Simulation summary

We ran DD-r2SCAN on the point defect Lu_Hf in o-hafnia (Pca2₁, No. 29) (total magnetization (μB): 1 for q = 0, 0 for q = -1) (remark: the same atoms are lower as another defect; such values missed their lab check) and found that its vertical emission energy if radiative (electron capture at charge 0) is 4.56 eV and its vertical photoionization energy (hole release from charge 0) is 2.31 eV.